Computed values

We ran Boltzmann equation in PET-MAD, on a structure that the potential relaxed and DFT didn't on Mg2Al2S5 in P-3m1 (temperature: 300, grain: 20) and found that its mean lattice thermal conductivity in grains of 20 nm at 300 K by the Boltzmann equation in a learned potential is 4.281 W/(m K).
When rhombohedral YCuSe2 in R-3m, no. 166 (temperature: 300, grain: 20) is calculated with Boltzmann equation in PET-MAD, on a structure that the potential relaxed and DFT didn't, the mean lattice thermal conductivity in grains of 20 nm at 300 K by the Boltzmann equation in a learned potential is 1.17 W/(m K).
When orthorhombic CaLu2O4 in Pnma, no. 62 (temperature: 300, grain: 20) is calculated with Boltzmann equation in PET-MAD, on a structure that the potential relaxed and DFT didn't, the mean lattice thermal conductivity in grains of 20 nm at 300 K by the Boltzmann equation in a learned potential is 1.95 W/(m K).
We ran Boltzmann equation in PET-MAD, on a structure that the potential relaxed and DFT didn't on InAlSb2 in R3m (temperature: 300, grain: 20) and found that its mean lattice thermal conductivity in grains of 20 nm at 300 K by the Boltzmann equation in a learned potential is 2.72 W/(m K).
When rhombohedral MgSb2Te4 in R-3m, no. 166 (temperature: 300, grain: 20) is calculated with Boltzmann equation in PET-MAD, on a structure that the potential relaxed and DFT didn't, the mean lattice thermal conductivity in grains of 20 nm at 300 K by the Boltzmann equation in a learned potential is 0.774 W/(m K).
We ran Boltzmann equation in PET-MAD, on a structure that the potential relaxed and DFT didn't on monoclinic AgZnGaTe3 in Cm, no. 8 (temperature: 300, grain: 20) and found that its mean lattice thermal conductivity in grains of 20 nm at 300 K by the Boltzmann equation in a learned potential is 1.07 W/(m K).
We ran Boltzmann equation in PET-MAD, on a structure that the potential relaxed and DFT didn't on tetragonal CdZnS2 in I-42d, no. 122 (temperature: 300, grain: 20) and found that its mean lattice thermal conductivity in grains of 20 nm at 300 K by the Boltzmann equation in a learned potential is 2.02 W/(m K).
We ran Boltzmann equation in PET-OMat, on a structure that the potential relaxed and DFT didn't on monoclinic NdNbO4 (neodymium niobate) in C2/c, no. 15 (temperature: 300, grain: 20) and found that its mean lattice thermal conductivity in grains of 20 nm at 300 K by the Boltzmann equation in a learned potential is 2.33 W/(m K).
When tetragonal GeO2 (germania) in P4_2/mnm, no. 136 (temperature: 300, grain: 20) is calculated with Boltzmann equation in PET-MAD, on a structure that the potential relaxed and DFT didn't, the mean lattice thermal conductivity in grains of 20 nm at 300 K by the Boltzmann equation in a learned potential is 14.17 W/(m K).
When orthorhombic BaZrTe3 in Pnma, no. 62 (temperature: 300, grain: 20) is calculated with Boltzmann equation in PET-MAD, on a structure that the potential relaxed and DFT didn't, the mean lattice thermal conductivity in grains of 20 nm at 300 K by the Boltzmann equation in a learned potential is 0.696 W/(m K).
When MgSe in F-43m (temperature: 300, grain: 20) is calculated with Boltzmann equation in PET-MAD, on a structure that the potential relaxed and DFT didn't, the mean lattice thermal conductivity in grains of 20 nm at 300 K by the Boltzmann equation in a learned potential is 5.47 W/(m K).
We ran Boltzmann equation in PET-MAD, on a structure that the potential relaxed and DFT didn't on trigonal HgCdS2 in P3m1, no. 156 (temperature: 300, grain: 20) and found that its mean lattice thermal conductivity in grains of 20 nm at 300 K by the Boltzmann equation in a learned potential is 0.91 W/(m K).
When defect chalcopyrite ZnGa2Te4 in I-4 (temperature: 300, grain: 20) is calculated with Boltzmann equation in PET-MAD, on a structure that the potential relaxed and DFT didn't, the mean lattice thermal conductivity in grains of 20 nm at 300 K by the Boltzmann equation in a learned potential is 1.46 W/(m K).
We ran Boltzmann equation in PET-MAD, on a structure that the potential relaxed and DFT didn't on SnO2 in Pbcn (temperature: 300, grain: 20) and found that its mean lattice thermal conductivity in grains of 20 nm at 300 K by the Boltzmann equation in a learned potential is 7.61 W/(m K).